DFT results

| Formula | Space group | Functional | Lowest optical phonon frequency at Γ (imaginary shown as negative) [cm^-1] |
|---|---|---|---|
| AuCd4 | I4/m | DFT (PBEsol) | 63.60 |